DFT results

Formula	Symmetry	Functional	Estimated energy of the first 4f–5d absorption band of Eu²⁺ [eV]
Sr3SbBO3	P63/mmc	r2SCAN+U ΔSCF, scaled to measurement	2.37